Simulation summary

Q: What does WC give for orthorhombic YPd (space group Cmcm)?
A: The minimum optical phonon frequency ω_min at the Γ point (imaginary modes negative) is 94.11 1/cm.